We ran r²SCAN ΔSCF on HSE06 geometries on a Hf atom (bonded to 5 O at 1.93 to 2.19 Å and 1 H at 2.32 Å; bonded to the added H; 1.4 Å into the amorphous HfO2 from the interface) at an O vacancy with added H (charge +1; at the interface) in a stack of amorphous HfO2 on amorphous SiO2 (remark: atoms' shifts narrowly missed their lab check; one small model of the interface; the frozen core made Hf's shifts 21% too large in test molecules) and found that its ΔE_B(Hf 4f) referenced to the average line position inside the a-HfO₂ layer without the defect is 0.25 eV. We ran HSE06 ΔSCF on HSE06+D3(BJ) geometries on a Hf atom (bonded to 5 O at 2.03 to 2.27 Å and 1 S at 2.48 Å; 2.0 Å from the defect's centre; 2.2 Å into the amorphous HfO2 from the interface) at an O vacancy (charge 0; 1.1 Å into the amorphous HfO2 from the interface) in a stack of amorphous HfO2 on monolayer MoS2 (remark: atoms' shifts narrowly missed their lab check; one small model of the interface; includes a wider rearrangement of the stack; atoms move off their sites; the frozen core made Hf's shifts 21% too large in test molecules) and found that its Hf 4f core-level shift (CLS) referenced to the same atom in the defect-free cell is 0.11 eV.